DFT-r2SCAN gives a Zn atom (bonded to 4 O; 3.74 Å from the defect) at interstitial H (charge -1; as a hydroxyl; nearest metals Ga at 2.3 Å, Zn at 2.4 Å, Zn at 2.7 Å, In at 2.8 Å and Ga at 2.8 Å) in amorphous phase of In-Ga-Zn-O with 1:3:2 cation stoichiometry (remark: not checked against measurements; a learned potential made the glass; metals trap two of the electrons, and in HSE06 such forms are almost never as stable as charge +1; includes a lasting rearrangement of the glass; without the cell's charged background, about 0.2 eV higher per unit of positive charge; with the core hole its sign may differ) an initial-state chemical shift of the Zn 1s binding energy from its mean in the defect-free film of 0.03 eV and a Zn 1s BE shift (initial state only, same atom, defective minus pristine) of 0.43 eV. rev-vdW-DF2 gives SiH3CH3* → SiH2CH3* + H* on Co/Si-terminated CoSi(100) with 0.6 iPr-dad per nm² (1.56 nm² cell, iPr-dad: 1,4-diisopropyl-1,4-diazabutadiene) a TS Si···H distance (bond cleavage) of 2.46 Å, a magnitude of the imaginary vibrational wavenumber at the saddle point, slab kept rigid of 324 cm-1, a transition-state net Bader charge of the adsorbate of -0.14 e and a ZPE correction to E_a,fwd of -0.07 eV. PBEsol on HSE06 geometries predicts that a lanthanum–tungsten defect pair (LaHf–WHf) in monoclinic HfO2 (P2_1/c) (charge -2, spin 3/2, about C1 symmetry, nucleus: O with 1 Hf at 2.02 Å, 1 W at 2.03 Å and 1 La at 2.24 Å, 2.03 Å from the atom with the most spin) has an isotropic ¹⁷O HFCC of 1.92 MHz, a ¹⁷O anisotropic HFCC A_aniso (A∥ = A_iso + 2A_aniso) of 1.75 MHz, an eQV_zz/h at the ¹⁷O nucleus of -2.66 MHz and a N↑ − N↓ in the atom's Voronoi cell of 0.114 electrons. ωB97M-V/SMD//B3LYP-D4 predicts that the second intermediate in the aqueous cleavage of the Si-Ge bond of SiF3-Ge(SiH3)3 (a cluster model of SiGe) by F⁻ (3 further explicit waters, etchant at 1 mol/L, associative path; at this point: adduct) has a Wiberg bond index (WBI) for the Si-Ge bond to the departing group of 0.70, an intrinsic atomic orbital (IAO) charge on the Si center of 1.79 e, an intrinsic atomic orbital (IAO) charge of the departing germanium of -0.40 e and a Wiberg index of the Si–O bond just formed of 0.36. harmonic transition-state theory on rev-vdW-DF2 predicts that the reaction (EtCp)* → cyclo[C(CH2CH2)CHCHCHCH]* + H* on Al/Ru-terminated RuAl(110) (remark: this method missed its lab check on barriers) has a log10 k_f(200 °C) in s⁻¹ of 8.4, a log10 k_f(300 °C) in s⁻¹ of 9.1, a log10 k_f(400 °C) in s⁻¹ of 9.6 and a 300 °C reverse rate constant per site at unit coverages, log10(k/s⁻¹) of 6.2. transition-state theory with Eckart tunneling on r²SCAN-D4//ωB97X-D3(BJ) gives the Cp2MoH2 + TiCl4 → Cp2Mo(H)Cl + TiHCl3 exchange in the gas phase (remark: not checked against measurements) a log10(k_∞/cm³ molecule⁻¹ s⁻¹) at 100 °C of -27.7, a log10(k_∞/cm³ molecule⁻¹ s⁻¹) at 200 °C of -25.1, a log10(k_∞/cm³ molecule⁻¹ s⁻¹) at 300 °C of -23.4 and a log10(k_∞/cm³ molecule⁻¹ s⁻¹) at 400 °C of -22.2. DFT-HSE06 gives a scandium–tantalum defect pair (ScZr–TaZr) in m-ZrO2 (charge +1, spin 1/2, about C1 symmetry, nucleus: O with 3 Zr at 2.05 to 2.20 Å, 2.71 Å from the atom with the most spin) an atomic p spin population ρ_p (PAW sphere) of 0.048 electrons. harmonic transition-state theory on optB88-vdW//rev-vdW-DF2 predicts that the reaction RhCp(CO)2* → Rh(cyclo[CCHCHCHCH])(CO)2* + H* on Rh(211) precovered with 7.9 NH per nm² (lateral cell area: 1.78 nm²) (remark: the same calculation in rev-vdW-DF2 missed its lab check on clean surfaces' barriers; an adsorbate's ring lies on the surface, and has nearly left its metal; the barrier may be too low, as DFT didn't follow the whole path; DFT didn't follow the whole path; the saddle is mainly another motion than the bond's breaking; may be too fast, as any rise to the separated fragments isn't counted) has a log10 k_f(200 °C) in s⁻¹ of 3.3, a log10 k_f(300 °C) in s⁻¹ of 4.9 and a log10 k_f(400 °C) in s⁻¹ of 6.0. HSE06 on r²SCAN geometries predicts that an O atom (bonded to 3 In; 3.68 Å from the defect) at interstitial H (charge +1; as a hydroxyl; nearest metals Ga at 2.4 Å, In at 2.6 Å, In at 2.7 Å, In at 2.9 Å and In at 3.1 Å) in amorphous In-Ga oxide (In:Ga = 3:1) (remark: such values missed their lab check; a learned potential made the glass; the sign means little, as η is near 1) has a ¹⁷O quadrupolar coupling constant C_Q of 1.88 MHz. r²SCAN+rVV10 gives EtOH adsorbed on bare TaC(100) (coverage 0.78 per nm², intact) a d_min(O_ads-Ta_surf) of 2.29 Å and a largest change in carbon-oxygen bond length on adsorption of 0.022 Å. PBEsol on r²SCAN geometries gives Pt migration by the vacancy mechanism in Mo3Al (Pm-3n) (on Mo's site, paired with a vacancy of Mo) (remark: the same calculation in r2SCAN missed its lab check; an upper bound) a Q at fixed vacancy concentration of 2.45 eV. r²SCAN+rVV10//rev-vdW-DF2 gives the splitting of surface-bound PF into adsorbed fluorine and phosphorus atoms on Al-terminated NiAl(100) (remark: the same calculation in rev-vdW-DF2 missed its lab check; no saddle, as the path falls straight to the products) a forward barrier on the proposed reaction coordinate, measured from the adsorbed reactant of 0.23 eV.